(0 1 0) NiCoGeSi surface [P2$_1$/m], 6.5 Å film
functional: DFT (PBEsol)
average nearest-neighbor distance ⟨d$_{NN}$⟩: 2.237 Å
film thickness t from the outermost nuclear positions: 4.918 Å
smallest interatomic separation: 2.188 Å

(11-20) Mg$_2$SSe surface [P3m1], 6.2 Å film
functional: DFT (PBE)
average nearest-neighbor distance ⟨d$_{NN}$⟩: 2.438 Å
film thickness t from the outermost nuclear positions: 4.545 Å
smallest interatomic separation: 2.372 Å

As2Se3 [C2/m], sheet, 2 layers
functional: PBE+D3(BJ)
average nearest-neighbor distance ⟨d$_{NN}$⟩: 2.531 Å
z$_{max}$ − z$_{min}$ of the atomic positions: 12.43 Å
average layer-to-layer distance: 6.618 Å

AgCuAs2S2 (100) [#31], 3.9 Å thin film
functional: DFT (PBE)
average nearest-neighbor distance ⟨d$_{NN}$⟩: 2.277 Å
film thickness t from the outermost nuclear positions: 2.556 Å
smallest interatomic separation: 2.209 Å

(0 1 0) AlCo$_2$IrTi$_2$ surface [Amm2], 3.8 Å film
functional: DFT (PBEsol)
average nearest-neighbor distance ⟨d$_{NN}$⟩: 2.374 Å
film thickness t from the outermost nuclear positions: 2.732 Å
smallest interatomic separation: 2.239 Å

(1 1 0) B2 CdSr surface, 14.0 Å film
functional: DFT (r2SCAN)
average nearest-neighbor distance ⟨d$_{NN}$⟩: 3.426 Å
film thickness t from the outermost nuclear positions: 11.57 Å
smallest interatomic separation: 3.368 Å

(11-20) RuWAl surface [P3m1], 5.7 Å film
functional: DFT (PBE)
average nearest-neighbor distance ⟨d$_{NN}$⟩: 2.544 Å
film thickness t from the outermost nuclear positions: 4.283 Å
smallest interatomic separation: 2.521 Å

(0 0 1) molybdenum tetraphosphide surface [C2/c], 5.5 Å film
functional: DFT (PBE)
average nearest-neighbor distance ⟨d$_{NN}$⟩: 2.227 Å
film thickness t from the outermost nuclear positions: 3.733 Å
smallest interatomic separation: 2.197 Å

Ru, (0001) film, about 11 Å thick, with Mo for the outermost Ru
functional: DFT (PBE)
average nearest-neighbor distance ⟨d$_{NN}$⟩: 2.665 Å
z$_{max}$ − z$_{min}$ of the atomic positions: 8.649 Å
minimum distance d$_{min}$ from a substitution site to any atom in the rest of the slab: 2.660 Å

(11-20) Ga$_2$AsBi surface [R3m], 6.4 Å film
functional: DFT (PBEsol)
average nearest-neighbor distance ⟨d$_{NN}$⟩: 2.537 Å
film thickness t from the outermost nuclear positions: 5.033 Å
smallest interatomic separation: 2.455 Å

(0 0 1) orthorhombic platinum silicide surface [Pnma], 12.0 Å film
functional: DFT (PBE)
average nearest-neighbor distance ⟨d$_{NN}$⟩: 2.420 Å
film thickness t from the outermost nuclear positions: 10.98 Å
smallest interatomic separation: 2.381 Å

(0 1 0) MoW$_3$Si$_8$ surface [Cmmm], 7.8 Å film
functional: DFT (r2SCAN)
average nearest-neighbor distance ⟨d$_{NN}$⟩: 2.523 Å
film thickness t from the outermost nuclear positions: 6.304 Å
smallest interatomic separation: 2.500 Å

Cd5Se4Te [I-4m2], (100) surface, 4.5 Å film
functional: DFT (PBE)
average nearest-neighbor distance ⟨d$_{NN}$⟩: 2.626 Å
film thickness t from the outermost nuclear positions: 3.242 Å
smallest interatomic separation: 2.601 Å

(1 0 0) Pd$_2$LaSi$_2$ surface [I4/mmm], 8.6 Å film
functional: DFT (PBE)
average nearest-neighbor distance ⟨d$_{NN}$⟩: 2.579 Å
film thickness t from the outermost nuclear positions: 6.561 Å
smallest interatomic separation: 2.382 Å

(1 1 0) SnSiO$_4$ surface [C222$_1$], 10.2 Å film
functional: DFT (PBEsol)
average nearest-neighbor distance ⟨d$_{NN}$⟩: 1.698 Å
film thickness t from the outermost nuclear positions: 7.846 Å
smallest interatomic separation: 1.604 Å

(1 0 0) Pt$_2$GeSi surface [Pmma], 9.9 Å film
functional: DFT (PBE)
average nearest-neighbor distance ⟨d$_{NN}$⟩: 2.469 Å
film thickness t from the outermost nuclear positions: 7.761 Å
smallest interatomic separation: 2.422 Å

(1 1 0) NiNbSi surface [F-43m], 10.0 Å film
functional: DFT (PBE)
average nearest-neighbor distance ⟨d$_{NN}$⟩: 2.399 Å
film thickness t from the outermost nuclear positions: 8.193 Å
smallest interatomic separation: 2.331 Å

TaPbSe2 [P-6m2], (11-20) surface, 6.8 Å film
functional: DFT (PBEsol)
average nearest-neighbor distance ⟨d$_{NN}$⟩: 2.629 Å
film thickness t from the outermost nuclear positions: 5.349 Å
smallest interatomic separation: 2.457 Å

(11-20) SnPb$_4$Se$_5$ surface [R-3m], 8.6 Å film
functional: DFT (PBEsol)
average nearest-neighbor distance ⟨d$_{NN}$⟩: 2.826 Å
film thickness t from the outermost nuclear positions: 6.343 Å
smallest interatomic separation: 2.750 Å

(0 1 0) InAlSc$_4$N$_6$ surface [C2/m], 9.4 Å film
functional: DFT (PBEsol)
average nearest-neighbor distance ⟨d$_{NN}$⟩: 2.067 Å
film thickness t from the outermost nuclear positions: 7.706 Å
smallest interatomic separation: 1.946 Å

(0 1 0) TiZrSi$_2$ surface [Pmc2$_1$], 5.1 Å film
functional: DFT (PBEsol)
average nearest-neighbor distance ⟨d$_{NN}$⟩: 2.509 Å
film thickness t from the outermost nuclear positions: 4.215 Å
smallest interatomic separation: 2.392 Å

(0001) thallium surface [P6$_3$/mmc], 11.1 Å film
functional: DFT (PBE)
average nearest-neighbor distance ⟨d$_{NN}$⟩: 3.394 Å
film thickness t from the outermost nuclear positions: 8.089 Å
smallest interatomic separation: 3.344 Å

Bi4Se5Te [C2/m], sheet, 2 layers
functional: PBE+D3(BJ)
average nearest-neighbor distance ⟨d$_{NN}$⟩: 2.917 Å
z$_{max}$ − z$_{min}$ of the atomic positions: 16.92 Å
average layer-to-layer distance: 9.630 Å

(0 0 1) face-centered cubic palladium surface, 9.7 Å film
functional: DFT (PBEsol)
average nearest-neighbor distance ⟨d$_{NN}$⟩: 2.726 Å
film thickness t from the outermost nuclear positions: 7.683 Å
smallest interatomic separation: 2.723 Å

(0 0 1) yttrium phosphide surface [Fm-3m], 22.4 Å film
functional: DFT (PBEsol)
average nearest-neighbor distance ⟨d$_{NN}$⟩: 2.778 Å
film thickness t from the outermost nuclear positions: 19.71 Å
smallest interatomic separation: 2.719 Å

(1 0 0) MoW$_2$Si$_6$ surface [C2/m], 5.9 Å film
functional: DFT (PBEsol)
average nearest-neighbor distance ⟨d$_{NN}$⟩: 2.427 Å
film thickness t from the outermost nuclear positions: 5.402 Å
smallest interatomic separation: 2.335 Å

(0 1 0) Cd$_2$BeSSe$_2$ surface [Imm2], 18.4 Å film
functional: DFT (PBE)
average nearest-neighbor distance ⟨d$_{NN}$⟩: 2.350 Å
film thickness t from the outermost nuclear positions: 16.32 Å
smallest interatomic separation: 2.220 Å

(1 0 0) FeMnGe$_4$ surface [I422], 11.9 Å film
functional: DFT (PBE)
average nearest-neighbor distance ⟨d$_{NN}$⟩: 2.446 Å
film thickness t from the outermost nuclear positions: 11.01 Å
smallest interatomic separation: 2.367 Å

(11-20) WC-type molybdenum mononitride surface [P-6m2], 4.3 Å film
functional: DFT (PBE)
average nearest-neighbor distance ⟨d$_{NN}$⟩: 2.091 Å
film thickness t from the outermost nuclear positions: 2.721 Å
smallest interatomic separation: 2.063 Å

RhCo [P-6m2], (11-20) surface, 5.2 Å film
functional: DFT (PBEsol)
average nearest-neighbor distance ⟨d$_{NN}$⟩: 2.434 Å
film thickness t from the outermost nuclear positions: 3.948 Å
smallest interatomic separation: 2.385 Å

(1 1 0) Cu$_3$Co surface [Fm-3m], 4.1 Å film
functional: DFT (PBE)
average nearest-neighbor distance ⟨d$_{NN}$⟩: 2.440 Å
film thickness t from the outermost nuclear positions: 2.332 Å
smallest interatomic separation: 2.422 Å

rhombohedral ZnIn2S4 [R3m], sheet, 1 layer
functional: r2SCAN+D3(BJ)
average nearest-neighbor distance ⟨d$_{NN}$⟩: 2.410 Å
z$_{max}$ − z$_{min}$ of the atomic positions: 9.436 Å
lattice parameter a: 3.871 Å